Crystal & Case & Functional & Remark & Result \\
\hline
the gas-phase dissociative electron attachment e⁻ + HfF4(AsH3) → HfF4⁻ + AsH3 & - & CCSD(T)//ωB97X-D3(BJ) & not checked against measurements & reaction threshold energy from thermochemistry at 0 K -0.11 eV \\
the reaction Ru(EtCp)2* → Ru(EtCp)* + (EtCp)* on Al-terminated RuAl(100) precovered with 6.2 CH3 per nm² & 1.61 nm² cell & r²SCAN+rVV10//rev-vdW-DF2 & the same calculation in rev-vdW-DF2 missed its lab check on clean surfaces' barriers; only an estimate, as no saddle converged & forward activation barrier from the adsorbed reactant 2.68 eV; apparent activation barrier, referenced to the gas-phase reactant 1.71 eV \\
rutile TiO$_{2}$ & substitutional Ru impurity at the Ti site (Ru$_{\mathrm{Ti}}$), μ$_{tot}$(q = +1) = 3 μB, μ$_{tot}$(q = 0) = 2 μB, q = +1 in a metastable atomic configuration & DD-r²SCAN & depends on the cell's size; the host also self-traps holes; such values missed their lab check & E$_{em}$ for hole capture at q = 0 (vertical, if radiative) 0.88 eV; vertical optical ionization energy, hole to the valence band, initial charge state +1 2.55 eV \\
bond cleavage in Ta(CH$_{3}$)$_{2}$* yielding Ta(CH$_{2}$)(CH$_{3}$)* + H* on ε-TaN(10$\bar{1}$1) terminated by N atoms & - & r²SCAN+rVV10//rev-vdW-DF2 & the same calculation in rev-vdW-DF2 missed its lab check & forward activation barrier from the adsorbed reactant 0.47 eV \\
SiH$_{2}$Cl adsorbed on Si-terminated NbSi$_{2}$(10$\bar{1}$2) precovered with 16.3 F per nm² & cell cross-section 1.53 nm^2 & optB88-vdW//rev-vdW-DF2 & the same calculation in rev-vdW-DF2 missed its lab check on clean surfaces; the surface itself rearranges; the layer rearranges into a higher form than its reference, and a lower one may exist; the layer has a lower arrangement that the search missed; may include a further rebuilding of the surface & ΔE$_{form}$ with SiH$_{4}$, HCl and H$_{2}$ gases as the energy reference -0.30 eV; change in adsorbate binding energy from the clean surface (positive = weakened, negative = strengthened) 1.30 eV \\
near-interfacial H_i defect in an a-HfO$_{2}$/a-In$_{2}$O$_{3}$ stack & z = 0.6 Å into a-In$_{2}$O$_{3}$ (z = 0 at interface 1), nearest bonded atoms 1 O at q = +1, 2 Hf and 1 In at q = -1 & HSE06 & one site in one model; one charge is only metastable; its depth differs with its charge; this method missed its lab check; includes rebonding & energy of the vertical 0 → +1 charge transition level measured from the valence band edge of amorphous In$_{2}$O$_{3}$ 0.39 eV; Franck-Condon shift in the final state of the 0 → +1 charge transition 5.09 eV; mass-weighted displacement ΔQ between charge states +1 and 0 5.1 amu^½ Å \\
gas-phase oxidative addition Ru(CH3)Cp(CO) + H2O → RuH(CH3)Cp(OH)(CO) & - & CCSD(T)//ωB97X-D3(BJ) & the same calculation in ωB97M-V missed its lab check on activation energies; its basis overbinds saddles with such heavy atoms, so the barrier is probably too low & singlet TS enthalpy relative to isolated reactants (T = 298 K) 32.5 kJ/mol \\
SiO$_{2}$ on Si$_{0.75}$Ge$_{0.25}$(001) biaxially strained to the Si lattice constant & Si atom (bonded to 4 Si at 2.35 to 2.37 Å; 2.4 Å from the defect's centre; 2.0 Å into the Si0.75Ge0.25 from the interface) at a Si vacancy (charge -1; spin moment 1 μB; 3.4 Å into the Si0.75Ge0.25 from the interface) in a stack & PBEsol ΔSCF on HSE06 geometries & atoms' shifts narrowly missed their lab check; one small model of the interface; the alloy is an ordered stand-in; the mean of any spin-split line; atoms move off their sites; a bond of the stack has broken; the defect has rebonded away from its first site; the frozen core made Si's shifts 12% too large in test molecules & Si 2p binding energy shift referenced to the average in the interior of defect-free Si$_{0.75}$Ge$_{0.25}$ -0.59 eV \\